scalar-relativistic r²SCAN gives an isolated pair of neutral Ca and Mo atoms (lowest electronic state found, classical scattering by the repulsive part of the potential, Mo striking Ca at rest, by laboratory energy) (remark: not checked against measurements) a nuclear stopping cross section (at 339 eV) of 559 eV Å², a nuclear stopping cross section (at 1018 eV) of 1030 eV Å², a nuclear stopping cross section (at 3394 eV) of 1840 eV Å² and a nuclear stopping cross section (at 10182 eV) of 2700 eV Å². scalar-relativistic r²SCAN predicts that the K + Y system (two neutral atoms in free space) (stationary Y atom bombarded by K at the stated lab energy, classical treatment, repulsive wall only, lowest state found) (remark: not checked against measurements) has a nuclear stopping cross section (at 144 eV) of 269 eV Å², a nuclear stopping cross section (at 432 eV) of 468 eV Å², a nuclear stopping cross section (at 1440 eV) of 766 eV Å² and a nuclear stopping cross section (at 4319 eV) of 1100 eV Å². scalar-relativistic r²SCAN gives the Li + Si system (two neutral atoms in free space) (stationary Li atom bombarded by Si at the stated lab energy, classical treatment, repulsive wall only, lowest state found) (remark: not checked against measurements) a nuclear stopping cross section (at 505 eV) of 218 eV Å², a nuclear stopping cross section (at 1514 eV) of 312 eV Å², a nuclear stopping cross section (at 5047 eV) of 351 eV Å² and a nuclear stopping cross section (at 15140 eV) of 317 eV Å². scalar-relativistic r²SCAN predicts that the V + Fe system (two neutral atoms in free space) (stationary V atom bombarded by Fe at the stated lab energy, classical treatment, repulsive wall only, lowest state found) (remark: not checked against measurements) has a nuclear stopping cross section (at 210 eV) of 291 eV Å², a nuclear stopping cross section (at 629 eV) of 554 eV Å², a nuclear stopping cross section (at 2096 eV) of 1040 eV Å² and a nuclear stopping cross section (at 6289 eV) of 1600 eV Å². scalar-relativistic r²SCAN gives an isolated pair of neutral Zr and Pb atoms (lowest electronic state found, classical scattering by the repulsive part of the potential, Zr striking Pb at rest, by laboratory energy) (remark: not checked against measurements) a nuclear stopping cross section (at 144 eV) of 353 eV Å², a nuclear stopping cross section (at 432 eV) of 669 eV Å², a nuclear stopping cross section (at 1440 eV) of 1270 eV Å² and a nuclear stopping cross section (at 4321 eV) of 2100 eV Å². scalar-relativistic r²SCAN gives the H + Zn system (two neutral atoms in free space) (stationary H atom bombarded by Zn at the stated lab energy, classical treatment, repulsive wall only, lowest state found) (remark: not checked against measurements) a nuclear stopping cross section (at 6586 eV) of 150 eV Å², a nuclear stopping cross section (at 19758 eV) of 206 eV Å², a nuclear stopping cross section (at 65861 eV) of 251 eV Å² and a nuclear stopping cross section (at 197583 eV) of 231 eV Å². scalar-relativistic r²SCAN predicts that the Na + Ba system (two neutral atoms in free space) (stationary Na atom bombarded by Ba at the stated lab energy, classical treatment, repulsive wall only, lowest state found) (remark: not checked against measurements) has a nuclear stopping cross section (at 697 eV) of 681 eV Å², a nuclear stopping cross section (at 2092 eV) of 1160 eV Å², a nuclear stopping cross section (at 6973 eV) of 1940 eV Å² and a nuclear stopping cross section (at 20920 eV) of 2720 eV Å². scalar-relativistic r²SCAN predicts that an isolated pair of neutral Mg and Al atoms (lowest electronic state found, classical scattering by the repulsive part of the potential, Al striking Mg at rest, by laboratory energy) (remark: not checked against measurements) has a nuclear stopping cross section (at 211 eV) of 258 eV Å², a nuclear stopping cross section (at 633 eV) of 428 eV Å², a nuclear stopping cross section (at 2110 eV) of 598 eV Å² and a nuclear stopping cross section (at 6330 eV) of 709 eV Å². scalar-relativistic r²SCAN gives the Be + Ti system (two neutral atoms in free space) (stationary Ti atom bombarded by Be at the stated lab energy, classical treatment, repulsive wall only, lowest state found) (remark: not checked against measurements) a nuclear stopping cross section (at 119 eV) of 55.9 eV Å², a nuclear stopping cross section (at 356 eV) of 85.7 eV Å², a nuclear stopping cross section (at 1188 eV) of 114 eV Å² and a nuclear stopping cross section (at 3565 eV) of 128 eV Å². scalar-relativistic r²SCAN predicts that the He + Au system (two neutral atoms in free space) (stationary Au atom bombarded by He at the stated lab energy, classical treatment, repulsive wall only, lowest state found) (remark: not checked against measurements) has a nuclear stopping cross section (at 102 eV) of 6.90 eV Å², a nuclear stopping cross section (at 306 eV) of 11.1 eV Å², a nuclear stopping cross section (at 1020 eV) of 16.2 eV Å² and a nuclear stopping cross section (at 3061 eV) of 19.5 eV Å². scalar-relativistic r²SCAN predicts that the Mo + Xe system (two neutral atoms in free space) (stationary Xe atom bombarded by Mo at the stated lab energy, classical treatment, repulsive wall only, lowest state found) (remark: not checked against measurements) has a nuclear stopping cross section (at 173 eV) of 488 eV Å², a nuclear stopping cross section (at 519 eV) of 915 eV Å², a nuclear stopping cross section (at 1731 eV) of 1650 eV Å² and a nuclear stopping cross section (at 5192 eV) of 2670 eV Å². scalar-relativistic r²SCAN predicts that an isolated pair of neutral F and K atoms (lowest electronic state found, classical scattering by the repulsive part of the potential, K striking F at rest, by laboratory energy) (remark: not checked against measurements) has a nuclear stopping cross section (at 306 eV) of 299 eV Å², a nuclear stopping cross section (at 917 eV) of 516 eV Å², a nuclear stopping cross section (at 3058 eV) of 799 eV Å² and a nuclear stopping cross section (at 9174 eV) of 955 eV Å². scalar-relativistic r²SCAN gives the Y + In system (two neutral atoms in free space) (stationary Y atom bombarded by In at the stated lab energy, classical treatment, repulsive wall only, lowest state found) (remark: not checked against measurements) a nuclear stopping cross section (at 229 eV) of 593 eV Å², a nuclear stopping cross section (at 687 eV) of 1100 eV Å², a nuclear stopping cross section (at 2291 eV) of 2060 eV Å² and a nuclear stopping cross section (at 6874 eV) of 3270 eV Å². scalar-relativistic r²SCAN predicts that an isolated pair of neutral O and V atoms (lowest electronic state found, classical scattering by the repulsive part of the potential, V striking O at rest, by laboratory energy) (remark: not checked against measurements) has a nuclear stopping cross section (at 418 eV) of 297 eV Å², a nuclear stopping cross section (at 1255 eV) of 540 eV Å², a nuclear stopping cross section (at 4184 eV) of 877 eV Å² and a nuclear stopping cross section (at 12552 eV) of 1080 eV Å². scalar-relativistic r²SCAN predicts that the He + Fe system (two neutral atoms in free space) (stationary He atom bombarded by Fe at the stated lab energy, classical treatment, repulsive wall only, lowest state found) (remark: not checked against measurements) has a nuclear stopping cross section (at 1495 eV) of 213 eV Å², a nuclear stopping cross section (at 4486 eV) of 310 eV Å², a nuclear stopping cross section (at 14952 eV) of 412 eV Å² and a nuclear stopping cross section (at 44857 eV) of 426 eV Å². scalar-relativistic r²SCAN gives an isolated pair of neutral Ge and As atoms (lowest electronic state found, classical scattering by the repulsive part of the potential, As striking Ge at rest, by laboratory energy) (remark: not checked against measurements) a nuclear stopping cross section (at 203 eV) of 384 eV Å², a nuclear stopping cross section (at 609 eV) of 726 eV Å², a nuclear stopping cross section (at 2032 eV) of 1370 eV Å² and a nuclear stopping cross section (at 6095 eV) of 2110 eV Å². scalar-relativistic r²SCAN gives the Cr + Ni system (two neutral atoms in free space) (stationary Ni atom bombarded by Cr at the stated lab energy, classical treatment, repulsive wall only, lowest state found) (remark: not checked against measurements) a nuclear stopping cross section (at 189 eV) of 285 eV Å², a nuclear stopping cross section (at 566 eV) of 532 eV Å², a nuclear stopping cross section (at 1886 eV) of 963 eV Å² and a nuclear stopping cross section (at 5658 eV) of 1530 eV Å². scalar-relativistic r²SCAN gives the H + Ge system (two neutral atoms in free space) (stationary H atom bombarded by Ge at the stated lab energy, classical treatment, repulsive wall only, lowest state found) (remark: not checked against measurements) a nuclear stopping cross section (at 7305 eV) of 166 eV Å², a nuclear stopping cross section (at 21916 eV) of 218 eV Å², a nuclear stopping cross section (at 73054 eV) of 261 eV Å² and a nuclear stopping cross section (at 219161 eV) of 245 eV Å². scalar-relativistic r²SCAN predicts that an isolated pair of neutral Be and Os atoms (lowest electronic state found, classical scattering by the repulsive part of the potential, Be striking Os at rest, by laboratory energy) (remark: not checked against measurements) has a nuclear stopping cross section (at 105 eV) of 21.2 eV Å², a nuclear stopping cross section (at 314 eV) of 36.2 eV Å², a nuclear stopping cross section (at 1047 eV) of 56.9 eV Å² and a nuclear stopping cross section (at 3142 eV) of 75.7 eV Å². scalar-relativistic r²SCAN gives the Sc + Tl system (two neutral atoms in free space) (stationary Tl atom bombarded by Sc at the stated lab energy, classical treatment, repulsive wall only, lowest state found) (remark: not checked against measurements) a nuclear stopping cross section (at 122 eV) of 174 eV Å², a nuclear stopping cross section (at 366 eV) of 319 eV Å², a nuclear stopping cross section (at 1220 eV) of 578 eV Å² and a nuclear stopping cross section (at 3660 eV) of 916 eV Å². scalar-relativistic r²SCAN gives an isolated pair of neutral Ge and W atoms (lowest electronic state found, classical scattering by the repulsive part of the potential, W striking Ge at rest, by laboratory energy) (remark: not checked against measurements) a nuclear stopping cross section (at 353 eV) of 657 eV Å², a nuclear stopping cross section (at 1059 eV) of 1260 eV Å², a nuclear stopping cross section (at 3531 eV) of 2390 eV Å² and a nuclear stopping cross section (at 10594 eV) of 4040 eV Å². scalar-relativistic r²SCAN predicts that the P + Ca system (two neutral atoms in free space) (stationary P atom bombarded by Ca at the stated lab energy, classical treatment, repulsive wall only, lowest state found) (remark: not checked against measurements) has a nuclear stopping cross section (at 229 eV) of 377 eV Å², a nuclear stopping cross section (at 688 eV) of 649 eV Å², a nuclear stopping cross section (at 2294 eV) of 935 eV Å² and a nuclear stopping cross section (at 6882 eV) of 1220 eV Å². scalar-relativistic r²SCAN gives the Cl + Cd system (two neutral atoms in free space) (stationary Cl atom bombarded by Cd at the stated lab energy, classical treatment, repulsive wall only, lowest state found) (remark: not checked against measurements; the basis may hold a barely bound electron too tightly) a nuclear stopping cross section (at 12513 eV) of 2900 eV Å². scalar-relativistic r²SCAN gives the Co + Ge system (two neutral atoms in free space) (stationary Co atom bombarded by Ge at the stated lab energy, classical treatment, repulsive wall only, lowest state found) (remark: not checked against measurements) a nuclear stopping cross section (at 223 eV) of 392 eV Å², a nuclear stopping cross section (at 670 eV) of 745 eV Å², a nuclear stopping cross section (at 2232 eV) of 1320 eV Å² and a nuclear stopping cross section (at 6697 eV) of 2000 eV Å².